Simulation summary

With rSCAN, we obtain for a sheet of ScFeCl6 (+1% biaxial strain in its plane) a maximum site-projected spin moment of 3.955 μ_B.
With mBJ, we obtain for LiFeF<sub>4</sub> (I4<sub>1</sub>/amd, no. 141) (under 2.5 GPa) (remark: not the ground state) a maximum site-projected spin moment of 4.308 μ_B.